DFT results

An O atom (bonded to 1 Ga and 3 Zn; 3.77 Å from the defect) at interstitial H (charge -1; as a hydroxyl; nearest metals In at 2.6 Å, Zn at 2.6 Å, Ga at 2.7 Å, Ga at 2.8 Å and In at 3.0 Å) in amorphous InGaZnO4 was studied in HSE06 on r²SCAN geometries (remark: such values missed their lab check; a learned potential made the glass; metals trap two of the electrons, and in HSE06 such forms are almost never as stable as charge +1; includes a lasting rearrangement of the glass), where its ¹⁷O quadrupole coupling C_Q (eQV_zz/h) equals -4.02 MHz.
Within optB88-vdW//rev-vdW-DF2, RhCl(PF3)2 adsorbed on Rh(111) precovered with 5.1 H per nm² (1.57 nm² cell) (remark: the same calculation in rev-vdW-DF2 missed its lab check on clean surfaces; it may split as it lands) is found to have a binding energy to the surface (negative if bound) of -3.32 eV and a change in adsorption energy relative to the clean surface (positive = weaker binding) of 0.07 eV.